* 1T-NbSe₂ (No. 164), -2.4% uniaxial strain along [11-20]: rVV10 N(E) within ~0.2 eV of E_F 0.601 states/eV per atom, Fermi-surface average of v_F 4.568 10⁵ m/s, strain energy per atom 4.532 meV atom⁻¹, stress along the uniaxial loading direction (positive for tension) -2.834 GPa
* monoclinic ordered Ba₀.₅Ca₀.₅Al₂O₄ (No. 6), -1.5% biaxial strain in the (100) plane: HSE06 theoretical energy gap 6.12 eV
* Tl3AlSn4 (Cmmm): r2SCAN V/N 27.6 Å³/atom
* YPd2Zn3 (P6/mmm), on the lattice of YPd2Al3: r2SCAN mean nearest-neighbor separation 2.691 Å, avg. NN distance at the Zn site (8 neighbors) 2.646 Å
* ZrTeSe4 (C2/m): PET-MAD-S 1.6+D3(BJ) (machine-learned potential) lowest ω_opt(Γ) (< 0 if imaginary) 53.96 1/cm
* rhombohedral Pd1 Pt3 Se8 (No. 166), +5.4% shear strain between [11-20] and [0001]: HSE06+D3(BJ) N(E) within ~0.4 eV of E_F 0.067 states/eV per atom
* tetragonal Ag1 I1 Sr1 Te1 (No. 129): r2SCAN V/N 32.5 Å³/atom
* trigonal As3 Ga2 In4 P3 (No. 156): GAM incompressibility 51 GPa
* orthorhombic Co7 Pt1 (No. 42): PBEsol net magnetic moment μ 1.46 μB/atom
* TiCo (P4/mmm), on the lattice of TiIr: PBEsol+DMFT largest lasting magnetic moment of any d shell in the paramagnetic regime 0.396 Bohr magnetons, largest unscreened (instantaneous) d-shell local moment 1.638 Bohr magnetons, mass enhancement m*/m 1.532
* Y2BiO2 (I4/mmm), +3.6% uniaxial strain along [100]: WC N(E) within ~0.2 eV of E_F 0.129 states/eV per atom
* monoclinic Be2 S3 Zn1 (No. 9): HSE06+BSE power reflection coefficient at 589 nm 18.65 %, index of refraction n for 589 nm light 2.520